TaNbN2 in P-6m2 | DFT-PBEsol | lowest optical phonon at the zone centre (negative if imaginary) 149.8 cm⁻¹
CuSbI4 in P2/m | MACE-MPA-0+D3(BJ) (machine-learned potential) | lowest optical phonon at the zone centre (negative if imaginary) -63.79 cm⁻¹
MgCdSe2 in R3m, -0.5% (10-10) biaxial strain | DFT-PBE | lowest optical phonon at the zone centre (negative if imaginary) 43.76 cm⁻¹
LaYO3 (lanthanum yttriate) in P3m1 | DFT-PBEsol | lowest optical phonon at the zone centre (negative if imaginary) 119.6 cm⁻¹ | mean electronic relative permittivity 4.713 | long-wavelength refractive index (mean over directions) 2.171 | birefringence (extraordinary less ordinary index) -0.039
HgPdSi2 in Cmcm | PET-OMat-S (machine-learned potential) | lowest optical phonon at the zone centre (negative if imaginary) -54.19 cm⁻¹
Fe2Co3Ni3 in P-4m2 | PET-OMat-S (machine-learned potential) | lowest optical phonon at the zone centre (negative if imaginary) 156.9 cm⁻¹
SiO2 in Pna21, +0.8% uniaxial strain along [001] | non-SCC DFTB (tight binding) | lowest optical phonon at the zone centre (negative if imaginary) 93.31 cm⁻¹
MgSnCSe in R3m, -2.4% uniaxial strain along [11-20], other dimensions held | MACE-MPA-0 (machine-learned potential) | lowest optical phonon at the zone centre (negative if imaginary) 87.85 cm⁻¹
Ga4P2AsSb in R3m | GFN1-xTB (tight binding) | lowest optical phonon at the zone centre (negative if imaginary) 27.12 cm⁻¹
TiSiO4 (titanium orthosilicate) in F-43m, +0.75% (001) biaxial strain | DFT-PBE | lowest optical phonon at the zone centre (negative if imaginary) 37.90 cm⁻¹ | mean electronic relative permittivity 2.603 | long-wavelength refractive index (mean over directions) 1.613 | birefringence (extraordinary less ordinary index) -0.011
Al3As2P in P3m1 | DFT-r2SCAN | lowest optical phonon at the zone centre (negative if imaginary) 73.35 cm⁻¹
AlBSb2 in R3m | DFT (LDA) | lowest optical phonon at the zone centre (negative if imaginary) 58.50 cm⁻¹
SbI3 (antimony(III) iodide), 2D sheet, ε_biax = -0.8% in plane | PET-OMat-S (machine-learned potential) | lowest optical phonon at the zone centre (negative if imaginary) 27.70 cm⁻¹
NaTl-type LiGa | DFT (LDA) | lowest optical phonon at the zone centre (negative if imaginary) 186.9 cm⁻¹
HfSeS in P-3m1, +1.5% (0001) biaxial strain | PET-MAD-S 1.6+D3(BJ) (machine-learned potential) | lowest optical phonon at the zone centre (negative if imaginary) 14.70 cm⁻¹
Ga2AlAs3 in P3m1 | DFT-PBEsol | lowest optical phonon at the zone centre (negative if imaginary) 53.77 cm⁻¹